Computed values

SrBa$_3$N$_2$FBr [Pm] by SevenNet-0+D3(BJ) (machine-learned potential) -> isotropic aggregate V$_S$ 1.919 km/s, Debye characteristic temperature from elastic data 218.9 K
RhCaSi [P4/nmm], (101) surface plane, 14.0 Å film by r2SCAN meta-GGA -> workfunction 4.24 eV
ordered Hf$_{0.75}$Zr$_{2.25}$O [R32], sulfur substituting for oxygen (next to 3 Hf and 3 Zr), 1 in 8 by DFT (PBEsol) -> electronic density of states near the Fermi level (within about 0.4 eV) 0.608 states/eV per atom
SnGa$_6$ZnN$_8$ [Pm], neutral interstitial gallium, 32-atom cell, from the pure elements by HSE06 hybrid DFT (remark: doubtful: it includes the strain energy of another functional's geometry) -> formation enthalpy 6.69 eV
YCo2Si2 [I4/mmm], (100) surface, 3.8 Å film by vdW-DF3-opt2 -> workfunction 4.41 eV
ThTlTe2Br [P21/m], (001) surface, 9.1 Å film by MACE-MPA-0 (machine-learned potential) -> surface energy σ 0.06 J/m2
PtWNb$_{14}$ [Cmmm], neutral niobium vacancy defect (site 2 of 6), 32-atom cell by r²SCAN+D3(BJ) -> electronic density of states near the Fermi level (within about 0.4 eV) 0.948 states/eV per atom
Mg3ZnTe4 [Cm] by HSE06 hybrid DFT -> calculated band gap 2.61 eV
GaHf$_2$N [P6$_3$/mmc], neutral oxygen interstitial defect, 32-atom cell by HSE06 hybrid DFT -> electronic density of states near the Fermi level (within about 0.4 eV) 0.242 states/eV per atom
FePd2Cu [I4/mmm], (100) surface, 3.9 Å film by HISS (remark: doubtful: it includes the strain energy of another functional's geometry) -> surface energy σ 1.41 J/m2
CuBa$_4$NaC$_2$O$_{10}$ [I$\bar{4}$2m], neutral barium vacancy defect, 36-atom cell by GW (G0W0@r²SCAN) -> calculated maximum bandgap in the neighbourhood of the Fermi energy 2.800 eV, calculated HOMO-LUMO gap 2.800 eV
SnPb$_4$SSe$_4$ [R3m], phosphorus substituting for sulfur, 1 in 4 by DFT-LDA (remark: doubtful) -> substitution energy E$_{sub}$ 1.39 eV
Al$_6$TaTi$_5$ [Cmmm], zirconium substituting for titanium (next to 8 Al, 1 Ta and 3 Ti), 1 in 15 by DFT (PBEsol) -> electronic density of states near the Fermi level (within about 0.4 eV) 0.786 states/eV per atom
CdTlFBr$_2$ [P2$_1$/m] by DFT-LDA -> formation energy from the elements -1.51 eV atom⁻¹
NiGe (nickel germanide) [P4/nmm], iron substituting for nickel, 1 in 16 by HSE06 hybrid DFT -> substitution energy E$_{sub}$ 1.74 eV
Ni$_2$RuW [I4/mmm] by MACE-MPA-0 (machine-learned potential) -> formation energy from the elements -0.02 eV atom⁻¹
NbTa$_2$ [I4/mmm], neutral oxygen interstitial defect, 27-atom cell, Nb-rich by SevenNet-l3i5 (machine-learned potential) -> formation enthalpy 0.17 eV
ZrCaTeO$_6$ [P312], hydrogen substituting for oxygen, 1 in 18 by AM05 -> net spin magnetization integrated over the cell 0.997 μB, largest atomic spin magnetic moment 0.189 μB
AgCa$_2$ [I4/mmm] by HSE06 hybrid DFT -> electronic density of states near the Fermi level (within about 0.4 eV) 0.696 states/eV per atom
La10ZnAgPb6 [P-31m] by r²SCAN+SOC -> volume 32.3 Å³ per atom
GaGeSe [R$\bar{3}$m] by PBEsol+D3(BJ) -> calculated HOMO-LUMO gap 0.079 eV
InZnY$_2$ [Fm$\bar{3}$m] by r2SCAN meta-GGA -> volume 24.7 Å³ per atom
Pt$_2$CoFe [Cm], (010) surface plane, 8.0 Å film by r2SCAN meta-GGA -> workfunction 4.61 eV
Zn$_5$Pd [Cmmm], (010) surface plane, 17.3 Å film by N12 -> electronic density of states near the Fermi level (within about 0.2 eV) 0.287 states/eV per atom
NbZr$_5$Hf$_2$N$_8$ [P2/m], neutral zirconium antisite on the hafnium site, 32-atom cell by r2SCAN meta-GGA -> average outward relaxation of the first-neighbor shell around the defect 0.049 Å, maximum displacement of a host atom from its unrelaxed position 0.093 Å
Hf3InN [Cmcm] by AM05 -> electronic density of states near the Fermi level (within about 0.4 eV) 0.509 states/eV per atom
Rh$_3$CoAs$_4$P$_4$ [P1] by HSE06 hybrid DFT -> calculated band gap 0.72 eV
PdIr$_8$ [I4/mmm] by PBEsol+DMFT -> largest lasting magnetic moment of any d shell in the paramagnetic regime 0.024 μB, largest instantaneous d-shell magnetic moment 0.849 μB, quasiparticle mass enhancement 1.005
Co2NiCu [P3m1], (11-20) surface, 3.7 Å film by EAM (force field) -> surface energy σ 2.09 J/m2
AgFr$_2$SbCl$_6$ [Fm$\bar{3}$m], neutral oxygen interstitial defect, 30-atom cell by r²SCAN+D3(BJ) -> net spin magnetization integrated over the cell 2 μB, largest atomic spin magnetic moment 1.651 μB
ordered Cd$_{0.4}$Zn$_{0.6}$S$_{0.2}$Se$_{0.8}$ [R3m], magnesium substituting for cadmium (next to 3 S and 1 Se), 1 in 8 by HSE06 hybrid DFT -> substitution energy E$_{sub}$ -1.49 eV
Ti4InSbN2 [P-6m2], neutral N interstitial, 32-atom cell by DFT-LDA -> electronic density of states near the Fermi level (within about 0.4 eV) 0.552 states/eV per atom